Calculations on a (110)-oriented surface of KSc2F7 (Cmmm) with DFT (r2SCAN) (remark: perhaps lowered by a distortion) yield a γ_surf of 1.22 J/m^2.
Calculations on a (103)-oriented surface of Ra4Ta4O11 (P4/mmm) with DFT (r2SCAN) yield a γ_surf of 1.11 J/m^2.
With DFT (r2SCAN), we obtain for the (102) surface of HfSe2S (P21/m) a γ_surf of 0.13 J/m^2.
Calculations on a (013)-oriented surface of Ba2HgS3 (Pnma) with DFT (r2SCAN) yield a γ_surf of 0.53 J/m^2.
Calculations on a (201)-oriented surface of As2Te2S (C2/m) with r²SCAN+rVV10 yield a γ_surf of 0.21 J/m^2.
With DFT (r2SCAN), we obtain for a (11-23)-oriented surface of Fe4AlSi3 (R3) a γ_surf of 1.97 J/m^2.
Calculations on a (111)-oriented surface of VNiGe (Pnma) with DFT (r2SCAN) yield a γ_surf of 2.10 J/m^2.
Calculations on a (010)-oriented surface of RbNa2P (Pmmn) with r²SCAN+rVV10 yield a γ_surf of 0.38 J/m^2.
Calculations on the (010) surface of RaBiO2I (Cmcm) with r²SCAN+rVV10 yield a γ_surf of 0.38 J/m^2.
With DFT (r2SCAN), we obtain for a (11-24)-oriented surface of BiCrTeO6 (P-31c) a γ_surf of 1.06 J/m^2.
With r²SCAN+U, we obtain for a (100)-oriented surface of Ni2SiO4 (Fd-3m) a γ_surf of 1.62 J/m^2.
With DFT (r2SCAN), we obtain for the (213) surface of Mn5B3 (I4/mcm) a γ_surf of 2.55 J/m^2.
With r²SCAN+U, we obtain for a (010)-oriented surface of MnP4O11 (P21/c) a γ_surf of 0.57 J/m^2.
Calculations on a (331)-oriented surface of Rb2LiSbCl6 (Fm-3m) with DFT (r2SCAN) (remark: perhaps lowered by a distortion) yield a γ_surf of 0.19 J/m^2.
With DFT (PBEsol), we obtain for a (100)-oriented surface of D03 Fe3Ga a γ_surf of 2.59 J/m^2.
Calculations on a (132)-oriented surface of Nd3Bi7 (Immm) with r²SCAN+rVV10 (remark: perhaps lowered by a distortion) yield a γ_surf of 0.74 J/m^2.
With DFT (r2SCAN), we obtain for a (011)-oriented surface of Pt4Si (Pbcm) a γ_surf of 1.49 J/m^2.
With r²SCAN+rVV10, we obtain for the (20-1) surface of Ag2Ga2TeS3 (C2) a γ_surf of 0.51 J/m^2.
With DFT (r2SCAN), we obtain for a (201)-oriented surface of FeAl6 (Cmcm) (nonmagnetic calculation) a γ_surf of 1.35 J/m^2.
Calculations on a (011)-oriented surface of TeBr2 (P1) with r²SCAN+rVV10 yield a γ_surf of 0.16 J/m^2.
Calculations on a (211)-oriented surface of L12 TaRh3 with DFT (r2SCAN) yield a γ_surf of 2.94 J/m^2.
With DFT (r2SCAN), we obtain for the (312) surface of FeSn2 (I4/mcm) a γ_surf of 0.86 J/m^2.
With DFT (r2SCAN), we obtain for the (01-15) surface of LuMg2Cr3S8 (R-3m) (remark: may be polar) a γ_surf of 0.86 J/m^2.
Calculations on a (10-11)-oriented surface of Mg2In (P-62m) with DFT (r2SCAN) yield a γ_surf of 0.61 J/m^2.